Calculated properties

crystal & case & method & remark & C_Q (e²qQ/h) of ¹⁷O [MHz] & asymmetry parameter of the nuclear quadrupole interaction \\
\hline
amorphous InGaZnO4 of low density (5.53 g/cm³) & O atom (neighbours Ga at 1.81 Å (which has 4 O), Zn at 1.95 Å (5 O), In at 2.16 Å (5 O); 3.08 Å from the defect) at an O vacancy holding one H (charge +1; as H on metal; the missing O was bonded to 2 In, 1 Ga and 1 Zn; nearest metals Ga at 1.8 Å, In at 2.2 Å, In at 2.6 Å, Zn at 3.6 Å and Zn at 3.7 Å) & LAK on r2SCAN geometries & such values missed their lab check; a learned potential made the glass; includes a lasting rearrangement of the glass & 4.82 & 0.82 \\